First-principles data

- Mn2FePt5 in P4/mmm, (113) surface: r2SCAN work function 4.89 eV